DFT results

With optB88-vdW, we obtain for Ca$_{2}$Pt$_{3}$Sb (R$\bar{3}$m, #166) a N(E) within ~0.4 eV of E$_{F}$ of 0.438 states/eV per atom.
With HSE, we obtain for LaPt$_{2}$Ge (Pnma, #62) a N(E) within ~0.4 eV of E$_{F}$ of 0.271 states/eV per atom.
With GGA-PBEsol, we obtain for a neutral vacancy on the Tb sublattice in TbNi4Au (F-43m) (supercell of 24 atoms) a N(E) within ~0.4 eV of E$_{F}$ of 2.004 states/eV per atom, a spin polarization P close to the Fermi level of -59.46 %, a net spin magnetisation per cell of 24.09 μ_B and a maximum site-projected spin moment of 6.018 μ_B.
With r²SCAN, we obtain for Ru$_{2}$PtNiSi$_{4}$ (Amm2, #38) a N(E) within ~0.4 eV of E$_{F}$ of 0.449 states/eV per atom.
With rVV10, we obtain for an arsenic atom occupying a selenium lattice site (site 3 of 4) in TiMo$_{3}$Se$_{8}$ (Pmm2, #25) (sublattice concentration 1/16) a N(E) within ~0.4 eV of E$_{F}$ of 0.556 states/eV per atom.
Calculations on neutral lithium in an interstitial position in Ga$_{6}$N$_{3}$P$_{2}$As (Pm, #6) (24-atom simulation cell) with r2SCAN+D4 yield a N(E) within ~0.4 eV of E$_{F}$ of 0.120 states/eV per atom.
With DFT-LDA, we obtain for Hf$_{3}$TiPt$_{6}$ (Amm2, #38) a N(E) within ~0.4 eV of E$_{F}$ of 0.541 states/eV per atom.
With vdW-DF-cx, we obtain for Cu3Ag3O2 (P1) a N(E) within ~0.4 eV of E$_{F}$ of 0.289 states/eV per atom.
Calculations on Zr$_{3}$RuLi$_{2}$ (P4/mmm, #123) with r2SCAN+SOC yield a N(E) within ~0.4 eV of E$_{F}$ of 0.944 states/eV per atom.
With r2SCAN+SOC, we obtain for MgLa$_{2}$Al$_{7}$ (P$\bar{4}$m2, #115) a N(E) within ~0.4 eV of E$_{F}$ of 0.439 states/eV per atom.
With r²SCAN, we obtain for a mercury atom occupying a zinc lattice site in Nb$_{3}$Zn (Pm$\bar{3}$n, #223) (sublattice concentration 1/8) a N(E) within ~0.4 eV of E$_{F}$ of 1.163 states/eV per atom.
With HSE, we obtain for a beryllium atom occupying a copper lattice site in Ba$_{2}$CuO$_{3}$ (Immm, #71) (sublattice concentration 1/5) (remark: doubtful: a missing or small moment may come from starting with too little spin, or none) a N(E) within ~0.4 eV of E$_{F}$ of 0.004 states/eV per atom.
With GGA-PBEsol, we obtain for a lithium atom occupying a copper lattice site (6-fold site) in CuFeSb (R$\bar{3}$m, #166) (sublattice concentration 1/8) a N(E) within ~0.4 eV of E$_{F}$ of 0.753 states/eV per atom, a spin polarization P close to the Fermi level of -41.08 %, a net spin magnetisation per cell of 13.91 μ_B and a maximum site-projected spin moment of 1.905 μ_B.
Calculations on a neutral Y vacancy (next to 3 Ga and 5 Zn) in Y4Zn3Ga (R-3m) (32-atom cell) with r²SCAN yield a N(E) within ~0.4 eV of E$_{F}$ of 0.726 states/eV per atom.
With HSE, we obtain for LaZr$_{7}$Si$_{4}$ (C2, #5) (middle pair) a N(E) within ~0.4 eV of E$_{F}$ of 0.508 states/eV per atom.
With GGA-PBEsol, we obtain for a neutral vacant iodine site in Cs$_{2}$NbCl$_{4}$I$_{2}$ (I4/mmm, #139) (36-atom simulation cell) a N(E) within ~0.4 eV of E$_{F}$ of 0.825 states/eV per atom.
Calculations on Cd substituting for Ag (site 2 of 3) in Pt3Ag5 (P4/mmm) (1 in 20) with r²SCAN (remark: doubtful) yield a N(E) within ~0.4 eV of E$_{F}$ of 0.690 states/eV per atom.
With GGA-PBEsol, we obtain for Cu substituting for V in V2AlC MAX phase (P63/mmc) (1 in 16) a N(E) within ~0.4 eV of E$_{F}$ of 0.551 states/eV per atom.
With GGA-PBEsol, we obtain for a sulfur atom occupying a selenium lattice site (site 2 of 2) in Ba$_{4}$Se$_{2}$IBr (P2/m, #10) (sublattice concentration 1/8) a N(E) within ~0.4 eV of E$_{F}$ of 0.432 states/eV per atom.
Calculations on Zn substituting for Ga in Mg3GaSn4 (Pmmm) (1 in 4) with r2SCAN+SOC (remark: doubtful) yield a N(E) within ~0.4 eV of E$_{F}$ of 0.360 states/eV per atom.
Calculations on a mercury atom occupying an indium lattice site (site 1 of 5) in Ca$_{3}$In$_{12}$Sn (P4/mmm, #123) (sublattice concentration 1/24) with r2SCAN+SOC yield a N(E) within ~0.4 eV of E$_{F}$ of 0.447 states/eV per atom.
Calculations on a calcium atom occupying a magnesium lattice site in MgSc$_{3}$Ni$_{2}$ (P4/mmm, #123) (doped with 25% calcium) with GGA-PBEsol yield a N(E) within ~0.4 eV of E$_{F}$ of 0.838 states/eV per atom.
Calculations on La4Cu3S4O4 (Fmm2) with r2SCAN+D3(BJ) yield a N(E) within ~0.4 eV of E$_{F}$ of 0.414 states/eV per atom.
With HSE, we obtain for a boron atom occupying a carbon lattice site (next to 2 Ge and 2 Si) in Ge$_{3}$Si$_{7}$C$_{2}$ (Cm, #8) (sublattice concentration 1/6) a N(E) within ~0.4 eV of E$_{F}$ of 0.069 states/eV per atom.
With r2SCAN+D3(BJ), we obtain for Br substituting for Te in V2Te (P4/nmm) (1 in 8) a N(E) within ~0.4 eV of E$_{F}$ of 0.777 states/eV per atom.
With HSE, we obtain for Sn substituting for Ni in Ti3NiS6 (P-31c) (1 in 4) a N(E) within ~0.4 eV of E$_{F}$ of 0.282 states/eV per atom.
Calculations on a neutral vacant copper site in ScCuB (Cmcm, #63) (30-atom simulation cell) with r²SCAN yield a N(E) within ~0.4 eV of E$_{F}$ of 0.366 states/eV per atom.
With HSE, we obtain for the neutral tin self-interstitial in Ti$_{6}$Sn$_{2}$O (P$\bar{3}$m1, #164) (27-atom simulation cell) a N(E) within ~0.4 eV of E$_{F}$ of 0.544 states/eV per atom.
Calculations on a neutral vacant titanium site in TiTa$_{2}$Nb$_{3}$C$_{3}$ (R3, #146) (36-atom simulation cell) with r²SCAN yield a N(E) within ~0.4 eV of E$_{F}$ of 0.528 states/eV per atom.
With HSE, we obtain for a zirconium atom occupying a tantalum lattice site (site 2 of 2) in K$_{2}$BaTa$_{3}$O$_{9}$ (P$\bar{3}$m1, #164) (sublattice concentration 1/6) a N(E) within ~0.4 eV of E$_{F}$ of 0.112 states/eV per atom.
With HISS, we obtain for a neutral germanium antisite on the titanium site (15-fold site) in Ti$_{3}$GeN (Cmcm, #63) (30-atom simulation cell) a N(E) within ~0.4 eV of E$_{F}$ of 0.392 states/eV per atom.
Calculations on Ba$_{8}$La (I4/mmm, #139) with HSE yield a N(E) within ~0.4 eV of E$_{F}$ of 1.503 states/eV per atom.